First-principles data

| formula | symmetry | theory | result |
|---|---|---|---|
| monoclinic AuKRbAs | P2_1/m | DSH | calculated smallest direct gap 2.048 eV |
| Pt7Ni | Fm-3m | HSE06 hybrid DFT | calculated band gap 0.00 eV |